Computed values

Calculations on a surface Ge atom (bonded to Si and 2 Ge, and to Si of the adsorbate; 0.4 Å below the adsorbate-free surface's top heavy atom) beside intact adsorbed Si2Cl6 on clean Si₀.₅Ge₀.₅(100)-p(2×2) with buckled dimers (coverage = 0.82/nm2) with PBEsol ΔSCF on r2SCAN+rVV10 geometries (remark: its lab check passed, but had no case like this; one random arrangement of the alloy; a 3p hole stands in for the 3d one; at best metastable, as a reacted form is lower) yield a Ge 3d5/2 BE (vs. E_vac of the adsorbate-free surface, one-point calibration to experiment) of 33.99 eV and a binding energy offset of the germanium 3d5/2 photoemission peak from the substrate's own peak of 0.07 eV.
With r2SCAN ΔSCF on r2SCAN+rVV10 geometries, we obtain for a surface Ge atom (bonded to 3 Ge, and to Co of the adsorbate; 0.5 Å below the adsorbate-free surface's top heavy atom) beside intact adsorbed dicobalt hexacarbonyl tert-butylacetylene on clean Ge(100)-p(2×2) surface with asymmetric dimers (coverage = 0.78/nm2) (remark: its lab check passed, but had no case like this; partly dissociated, with a bond stretched by over 18%; a 3p hole stands in for the 3d one) a Ge 3d5/2 BE (vs. E_vac of the adsorbate-free surface, one-point calibration to experiment) of 33.80 eV, a binding energy offset of the germanium 3d5/2 photoemission peak from the substrate's own peak of 0.00 eV, a Ge 3d5/2 core-level shift excluding final-state screening, relative to the same line of the substrate of 0.05 eV and a final-state component of the Ge 3d5/2 CLS (referenced to the substrate line) of -0.05 eV.
Calculations on a Ge atom (in GeH3; bonded to 3 H, and to 3 Cu of the surface) of the adsorbed product of the step GeH4 → GeH3* + H* on pristine copper (111) substrate (coverage = 1.14/nm2) with RPBE ΔSCF on r2SCAN+rVV10 geometries (remark: its lab check passed, but had no case like this; a 3p hole stands in for the 3d one; the product may have lower forms) yield a binding energy of the Ge 3d5/2 photoemission line (zero at the Fermi level, calibrated using one measured line) of 29.42 eV.